DFT results

a mean-field microkinetic model on r2SCAN+rVV10//rev-vdW-DF2 (worse than guessing on published processes) gives thermal atomic layer deposition of TiSi2 from TiCl4 and then Si3H8 on the silicon-terminated C54-TiSi2(111) surface (doses: 10 Pa for 2 s then 100 Pa for 10 s, with 5 s purges) (remark: this model missed its lab check; saturation is unsure, as dense layers rebuild the surface; etching; that may be false, as this functional puts deposition too far uphill) a net growth per cycle of silicon at a deposition temperature of 400 °C of -0.91 atoms/nm² and a net growth per cycle of titanium at a deposition temperature of 400 °C of -0.45 atoms/nm².